Computed values

[HSE] interstitial Fe near the interface of Si4O5N2 on Si(001), 0.2 Å into the Si from interface 2, bonded to 1 N + 4 Si at charge +2, bonded to 1 N + 5 Si at charge -1 (remark: one site in one model; this method missed its lab check): isotropic Fe-57 hyperfine coupling of the atom with the most spin (charge state +2) = -25.2 MHz